Within HSE06 on r2SCAN geometries, an In atom (bonded to 6 O; 3.62 Å from the defect) at interstitial H (charge -1; as H on metal; nearest metals In at 1.8 Å, In at 2.0 Å, In at 3.0 Å, In at 3.4 Å and Ga at 3.5 Å) in amorphous InGaO_x (In/Ga = 2/1) (remark: such values missed their lab check, which had only other elements; a learned potential made the glass; usually not the lowest form at this charge; includes a lasting rearrangement of the glass) is found to have an indium-115 quadrupolar coupling C_Q of -183 MHz.